{"compound": "Zr3Y", "space_group": "P-6m2, hexagonal", "method": "HISS+SOC", "density of states within about 0.2 eV of the Fermi level [states/eV per atom]": 0.756, "mean Fermi velocity [10⁵ m/s]": 3.259}
{"compound": "Rh2In3", "space_group": "P-3m1", "system": "at 8 GPa", "method": "hybrid DFT (HSE06)", "lowest optical phonon at the zone centre (negative if imaginary) [cm⁻¹]": 115.7}
{"compound": "Au3Li3H4F2", "space_group": "Cm, monoclinic", "method": "DFT (PBEsol)", "volume [Å³/atom]": 11}
{"compound": "MnPtCo2Cu2", "space_group": "P4/mmm, tetragonal", "method": "PBEsol+DMFT", "largest lasting moment of a d shell in the paramagnet [μB]": 3.617, "largest instantaneous moment of a d shell [μB]": 3.752}